First-principles data

PBEsol+U run on CrW2Se2S4 (R3m) finished: C46 = 0.7 GPa
r2SCAN+rVV10 and r2SCAN run on indium sesquiselenide (Cc, No. 9) finished: C44 = 12.6 GPa, C55 = 13.9 GPa, C66 = 16.4 GPa, C15 = 6.4 GPa, C25 = -6.6 GPa, C35 = -1.2 GPa
r2SCAN+U+rVV10 and HSE06 run on C₃H₃MnNaO₆ (P2₁3, No. 198) finished: C11 = 36.5 GPa, C12 = 5.8 GPa, C44 = 8.4 GPa
r2SCAN run on SnTaV3O12 (R3c) finished: C11 = 157 GPa, C12 = 82.6 GPa, C13 = 66.9 GPa, C33 = 61.7 GPa, C44 = 3.9 GPa, C14 = -3.4 GPa
r2SCAN run on monoclinic digallium trisulfide finished: C11 = 59.6 GPa, C12 = 19.4 GPa, C13 = 16.8 GPa, C22 = 64.3 GPa, C23 = 21.9 GPa, C33 = 113 GPa
r2SCAN run on barium chlorate (Fdd2, No. 43) finished: C44 = 21.2 GPa, C55 = 13.7 GPa, C66 = 10.2 GPa
r2SCAN+rVV10 and r2SCAN run on Zn3TeSe2 (Cc) finished: C44 = 24.5 GPa, C55 = 24.3 GPa, C66 = 31.6 GPa, C15 = 10.0 GPa, C25 = -10.0 GPa, C35 = -0.2 GPa
r2SCAN+rVV10 and r2SCAN run on AlInSb₂ (P-4m2, No. 115) finished: C11 = 93.0 GPa, C12 = 23.1 GPa, C13 = 39.5 GPa, C33 = 75.0 GPa, C44 = 34.4 GPa, C66 = 18.3 GPa
r2SCAN run on zinc-blende beryllium polonide finished: C11 = 84.6 GPa, C12 = 34.0 GPa, C44 = 42.8 GPa
r2SCAN+U and HSE06 run on FeSb₃P₆O₂₄ (R3, No. 146) finished: C11 = 134 GPa, C12 = 19.8 GPa, C13 = 53.0 GPa, C33 = 117 GPa, C44 = 54.3 GPa, C14 = -9.3 GPa
r2SCAN+U and HSE06 run on NiLaTeO₆ (C2, No. 5) finished: C46 = -25.3 GPa
r2SCAN run on ZnNa₂Si₂O₆ (Fdd2, No. 43) finished: C11 = 109 GPa, C12 = 42.5 GPa, C13 = 49.4 GPa, C22 = 110 GPa, C23 = 46.5 GPa, C33 = 72.7 GPa